DFT results

We ran DFT-r2SCAN on orthorhombic Y2ZrRu3 (#65) and found that its maximum ρλ over the transport axes is 10.5 ×10⁻¹⁶ Ω m².
When CaMg6Zr (P-6m2) is calculated with DFT-r2SCAN, the maximum ρλ over the transport axes is 21.9 ×10⁻¹⁶ Ω m².
We ran DFT-r2SCAN on rhombohedral Ag3CuSb3Se8 (#166) and found that its maximum ρλ over the transport axes is 37.4 ×10⁻¹⁶ Ω m² and its transport spin polarization is 30 %.
We ran DFT-r2SCAN on La2Rh4P3 (I-4m2) and found that its maximum ρλ over the transport axes is 110 ×10⁻¹⁶ Ω m².
When tetragonal CaNpRh5P2 (#123) is calculated with DFT-r2SCAN, the maximum ρλ over the transport axes is 25.2 ×10⁻¹⁶ Ω m².
When orthorhombic Nb2Ni3Zn (#69) is calculated with DFT-r2SCAN, the maximum ρλ over the transport axes is 13.3 ×10⁻¹⁶ Ω m².
We ran r²SCAN+rVV10 on rhombohedral Sr2NiGe (#160) and found that its maximum ρλ over the transport axes is 115 ×10⁻¹⁶ Ω m².
When monoclinic Ca3Au4P2 (#12) is calculated with DFT-r2SCAN, the maximum ρλ over the transport axes is 602 ×10⁻¹⁶ Ω m².
When BaCaAg4In2 (R-3m) is calculated with DFT-r2SCAN, the maximum ρλ over the transport axes is 32.2 ×10⁻¹⁶ Ω m².
We ran DFT-r2SCAN on tetragonal VRuRhGe (#119) and found that its maximum ρλ over the transport axes is 30.2 ×10⁻¹⁶ Ω m² and its transport spin polarization is -11 %.
When tetragonal BaNi8P4 (#87) is calculated with DFT-r2SCAN, the maximum ρλ over the transport axes is 18.5 ×10⁻¹⁶ Ω m².
We ran DFT-r2SCAN on hexagonal Sr5InAl5 (#187) and found that its maximum ρλ over the transport axes is 33.5 ×10⁻¹⁶ Ω m².
We ran DFT-r2SCAN on orthorhombic Cr6RhIr5 (#71) and found that its maximum ρλ over the transport axes is 8.75 ×10⁻¹⁶ Ω m².
When tetragonal Mg2Pt8As (#123) is calculated with DFT-r2SCAN, the maximum ρλ over the transport axes is 12.8 ×10⁻¹⁶ Ω m².
When tetragonal MoPd2Pt (#139) is calculated with DFT-r2SCAN, the maximum ρλ over the transport axes is 19.9 ×10⁻¹⁶ Ω m².
When tetragonal Ti4ZnGa11 (#99) is calculated with DFT-r2SCAN, the maximum ρλ over the transport axes is 50.2 ×10⁻¹⁶ Ω m².
We ran DFT-r2SCAN on orthorhombic Ti8MoSb2 (#71) and found that its maximum ρλ over the transport axes is 60.6 ×10⁻¹⁶ Ω m².
We ran DFT-r2SCAN on trigonal BaMgCu2Si2 (#164) and found that its maximum ρλ over the transport axes is 19.9 ×10⁻¹⁶ Ω m².
When ScNbGa (P4/nmm) is calculated with DFT-r2SCAN, the maximum ρλ over the transport axes is 138 ×10⁻¹⁶ Ω m².
When monoclinic Ag2Mn2AlS6 (#12) is calculated with DFT-r2SCAN, the maximum ρλ over the transport axes is 103 ×10⁻¹⁶ Ω m² and the transport spin polarization is 100 %.
We ran DFT-r2SCAN on hexagonal TiV2B6 (#191) and found that its maximum ρλ over the transport axes is 10.0 ×10⁻¹⁶ Ω m².
When tetragonal SrLa2SbN (#123) is calculated with r²SCAN+rVV10, the maximum ρλ over the transport axes is 14.8 ×10⁻¹⁶ Ω m².
We ran DFT-r2SCAN on tetragonal Yb2CdGe2 (#127) and found that its maximum ρλ over the transport axes is 30.1 ×10⁻¹⁶ Ω m².
We ran DFT-r2SCAN on tetragonal YbPd2SiP (#107) and found that its maximum ρλ over the transport axes is 15.6 ×10⁻¹⁶ Ω m².